Calculated properties

At the r2SCAN+rVV10 level, ordered Ba₀.₅Sr₀.₂₅Ca₀.₂₅Se (space group P2/m) shows an RMS atomic displacement (Ba, a axis, 298 K) of 0.099 Å, a square root of the b-axis mean-square displacement of Ba at 298 K of 0.097 Å, a u_rms,∥c(Ba, 298 K) of 0.101 Å, an RMS atomic displacement (Sr, a axis, 298 K) of 0.100 Å, a square root of the b-axis mean-square displacement of Sr at 298 K of 0.096 Å and a u_rms,∥c(Sr, 298 K) of 0.096 Å.
At the r²SCAN level, LaGeSbO₆ (space group P312) shows a u_rms,∥c(O, 298 K) of 0.086 Å and a 298 K rms displacement ⟨u_⊥c²⟩^(1/2) of oxygen atoms of 0.081 Å.
At the r²SCAN level, Ca₃MnN₃ (space group Cmcm) shows an RMS atomic displacement (Ca, a axis, 298 K) of 0.082 Å, a square root of the b-axis mean-square displacement of Ca at 298 K of 0.083 Å, a u_rms,∥c(Ca, 298 K) of 0.077 Å, an RMS atomic displacement (Mn, a axis, 298 K) of 0.067 Å, a square root of the b-axis mean-square displacement of Mn at 298 K of 0.062 Å and a u_rms,∥c(Mn, 298 K) of 0.069 Å.
At the r2SCAN+rVV10 level, HfSnS4 (space group P2/m) shows an RMS atomic displacement (Hf, a axis, 298 K) of 0.095 Å, a square root of the b-axis mean-square displacement of Hf at 298 K of 0.089 Å, a u_rms,∥c(Hf, 298 K) of 0.151 Å, an RMS atomic displacement (Sn, a axis, 298 K) of 0.095 Å, a square root of the b-axis mean-square displacement of Sn at 298 K of 0.081 Å and a u_rms,∥c(Sn, 298 K) of 0.157 Å.